Calculated properties

zinc blende InP [No. 216], Y-on-In substitution (Y(In)), in its lowest form at each charge; r²SCAN; one third of the trace of the isotropic elastic dipole tensor, Tr(P)/3, in the 0 charge state (positive if the defect expands the lattice) 4.8 eV
thermal ALD of Rh on Rh(211) using Rh(EtCp)(COD) followed by HCOOH, doses: 10 Pa for 2 s then 100 Pa for 10 s, with 5 s purges, cod: 1,5-cyclooctadiene; a mean-field microkinetic model on optB88-vdW//rev-vdW-DF2 (worse than guessing on published processes) (remark: this model missed its lab check; every site acts as a step edge in the model; the precursor already loosens a ligand as it lands; the model has no sink for the precursor's carbon, so any that stays limits growth; self-limited growth); net Rh atom uptake per ALD cycle at 400 °C 1.4 atoms/nm²
pre-reaction complex of the gas-phase oxidative addition RhCl3 + H2O → RhH(OH)Cl3, singlet; r²SCAN-D4//ωB97X-D3(BJ) (remark: not checked against measurements; a ground state's spin is unsure); enthalpy at 298 K with respect to the infinitely separated reactants -97.3 kJ mol⁻¹
a-Ga-Zn-O (cation ratio Ga:Zn = 1:2), O atom (bonded to 1 Ga and 2 Zn; 2.00 Å from the defect) at interstitial H (charge -1; as a hydroxyl; nearest metals Ga at 2.3 Å, Ga at 2.5 Å, Ga at 2.5 Å, Zn at 3.0 Å and Zn at 3.5 Å); r²SCAN (remark: such values missed their lab check; a learned potential made the glass; metals trap two of the electrons, and in HSE06 such forms are almost never as stable as charge +1); nuclear quadrupole coupling constant C_Q of ¹⁷O 4.51 MHz; η (EFG) 0.47
wurtzite AlN [No. 186], Cr-on-Al substitution (Cr(Al)), net spin 1 μB at charge +2 and 2 μB at charge +1; HISS; mass-weighted structural difference ΔQ = (Σ mi ΔR_i²)^½ between charge states +2 and +1 0.85 amu^½ Å; largest shift in atomic position between the relaxed +2 and +1 charge states 0.08 Å
Si3N4 (amorphous, 4.3 NH2 + 4.3 NH per nm²), C atom (in a molecule with no bond to the surface; bonded to 3 H and Si; one of 2 alike) of intact adsorbed SiMe2(NMe2)2, coverage 0.86 per nm²; PBEsol ΔSCF on r²SCAN+rVV10 geometries (remark: its lab check passed, but had no case like this; one small patch, and a learned potential made the glass; the surface is metastable, as it has a lower form); binding energy Eb of the carbon 1s level with respect to the vacuum level of the surface without adsorbates (calibrated to one measured line) 289.02 eV
hydrogen-terminated silicon (111) with one Si-H bond per top-layer atom, etch step (*Si)2SiI2 + I2(g) → (*Si)SiI3 + *SiI (I2 breaking the Si-Si back bond; once the site has reacted with 1 HI), 1.15 nm² cell; rev-vdW-DF2//r²SCAN+rVV10 (remark: r2SCAN+rVV10 missed its lab check on barriers; a lower path may exist; other bonds change too; the saddle covers only part of the step); activation barrier relative to the adsorbed reactants 1.86 eV; transition state energy ETS referenced to the free reactants 1.22 eV; activation energy Ea of the reverse reaction from an intermediate 0.17 eV; overall activation energy (maximum energy increase from any state to any subsequent state) 1.86 eV
oxygen vacancy in amorphous In–Sn–Zn–O (In:Sn:Zn = 4:1:1), mean over sites; HISS + transition-state theory with r²SCAN prefactors (remark: a learned potential made the glass; not checked against measurements; leaves out hops that are too fast for the theory, which lowers the mean); log10 of the vacancy hop rate (s⁻¹), lowest-barrier hop, charge state +2, 100 °C 2.4; log10 of the vacancy hop rate (s⁻¹), lowest-barrier hop, charge state +2, 250 °C 5.5; log10 of the vacancy hop rate (s⁻¹), lowest-barrier hop, charge state +2, 400 °C 7.2
Si dangling bond (backed by three O) with added NH2 near the interface of SiO2 on Si0.5Ge0.5(001) strained to Si, 3.2 Å into the amorphous SiO2 from interface 2; r²SCAN (remark: one site in one model; the site was built around H, so may be tight; a lower structure may be missing; its depth differs with its charge; not checked against measurements); passivation energy relative to molecular N2 and H2, EF at Si0.5Ge0.5 mid-gap, negative when exothermic -3.46 eV; reaction energy for defect + NH3 → passivated defect + 1/2 H2 (negative if exothermic), Fermi level at midgap of Si0.5Ge0.5 -2.47 eV
gas-phase ligand exchange Ru(CH2CHCH2)2(cod) + SiH3N(CH3)2 → Ru(CH2CHCH2)(N(CH3)2)(cod) + SiH3CH2CHCH2, cod: 1,5-cyclooctadiene; transition-state theory with Eckart tunneling on ωB97M-V//ωB97X-D3(BJ) (remark: not checked against measurements; part of the path wasn't followed, so the barrier may be higher); base-10 logarithm of the limiting high-pressure rate constant k∞ in cm³ molecule⁻¹ s⁻¹ at 100 °C -42.3; base-10 logarithm of the limiting high-pressure rate constant k∞ in cm³ molecule⁻¹ s⁻¹ at 200 °C -37.0; base-10 logarithm of the limiting high-pressure rate constant k∞ in cm³ molecule⁻¹ s⁻¹ at 300 °C -33.4; base-10 logarithm of the limiting high-pressure rate constant k∞ in cm³ molecule⁻¹ s⁻¹ at 400 °C -30.9
bare Au(111) surface, ordered monolayer of the amine C10H6F17N (R-NH2 → RNH2*, R = 1H,1H,2H,2H-perfluorodecyl), 2.75 molecules per nm², 1 per cell; BEEF-vdW on rev-vdW-DF2 geometries (remark: this kind of calculation missed its lab check; such changes were mostly too negative; without the herringbone reconstruction); work function shift relative to the uncoated surface -1.15 eV
hydroxylated h-La2O3(0001) (10.0 OH nm⁻²), band of the O-H stretch of weakly hydrogen-bonded OH bonded to three La (the lower in wavenumber of 2 such; one mode per cell) at the reacting site after the step O-H* + HfCl4 → O-HfCl3* + HCl, 1.2 nm² cell; GGA-PBEsol (remark: one of several forms of this termination; the product may have lower forms); mean length of the bonds involved in the stretch 0.984 Å
clean (110)-oriented In0.5Ga0.5As surface, Cl atom (bonded to Ga of the surface) of reacted Si2Cl6 (split into Cl5Si2 (on As) and Cl (on Ga)), coverage 0.69 per nm²; PBEsol ΔSCF on r²SCAN+rVV10 geometries (remark: not checked against measurements; the alloy is an ordered stand-in; other products may be lower); Cl 2p3/2 binding energy shift relative to Cl bonded to Si in gas-phase Si2Cl6 -3.60 eV
amorphous Ga2O3, O atom (of a hydroxyl; neighbours Ga at 1.96 Å (which has 5 O), Ga at 2.05 Å (6 O), Ga at 2.14 Å (5 O); H at 0.992 Å; 0.99 Å from the defect) at interstitial H (charge +1; as a hydroxyl; nearest metals Ga at 2.4 Å, Ga at 2.4 Å, Ga at 2.5 Å, Ga at 2.5 Å and Ga at 2.6 Å), 1 eV broadening, energy scale calibrated to ZnO's measured peak; r²SCAN with half a core hole (remark: such values missed their lab check; a learned potential made the glass); oxygen K-edge photoabsorption onset (defined by σ reaching 0.25 Mb) 534.47 eV; intensity-weighted mean energy of the O K-edge absorption (528–548 eV) 540.78 eV; O K-edge XANES peak energy (peak 1 of 3) 536.1 eV; O K-edge photoabsorption peak location (no. 2 of 3) 541.3 eV; energy of the 3rd of 3 absorption maxima at the oxygen K edge 544.5 eV
R3m InGaZnO4 with 11.1% of the Zn atoms replaced by Ta (1.4×10²¹ cm⁻³), crystal with Ga and Zn in separate layers, periodic array of neutral dopants, at the undoped r2SCAN lattice, site symmetry m, no spin-orbit coupling; HSE06 on r²SCAN geometries (remark: not checked against measurements; another form is close in energy, and other methods may prefer it); mean energy of the lowest Ta d majority-channel level in the conduction band above the VB edge 3.80 eV; bottom of the lowest-lying majority-spin tantalum d band in the conduction band above the valence-band edge 3.78 eV; top of the lowest majority-spin Ta d level in the conduction band above the valence band edge 3.81 eV; occupation of the lowest majority-spin Ta d state in the CB 100 %; share on Ta of the lowest majority-spin Ta d level in the conduction band 75 %
W [Pm-3n], I migration by the interstitial mechanism; PBEsol on rescaled r²SCAN geometries (remark: not checked against measurements; the small cell strains the interstitial, raising its energy; the small cell strains the saddle, raising its energy); migration energy for three-dimensional diffusion excluding zero-point energy 0.81 eV; energy barrier to diffusion in 3D with zero-point vibrational energy from r2SCAN 0.81 eV